Compound; Space group; Functional; Remark; ΔH_mix relative to Sr2TiSnO6 (I4/m) and Ba2TiSnO6 (I4/m) [meV per atom]
BaO6SnSrTi; I-4, tetragonal; SevenNet-l3i5 (machine-learned potential); doubtful: the cell and its end members may not have kept one structure; 10.27